{"formula": "TlAsTe2", "sg": "R3m", "case": "(11-20) surface, 8.3 Å film", "xc": "PBEsol", "ionization energy [eV]": 4.60}
{"formula": "Mg3Zn3S5Se", "sg": "Cm", "case": "(010) surface, 17.7 Å film", "xc": "HSE06", "ionization energy [eV]": 6.74}
{"formula": "(11-20) wurtzite InBi surface", "case": "4.7 Å film", "xc": "r2SCAN", "ionization energy [eV]": 4.76}
{"formula": "BaZn2Sb2", "sg": "Pnma", "case": "(010) surface, 6.7 Å film", "xc": "LDA", "ionization energy [eV]": 3.92}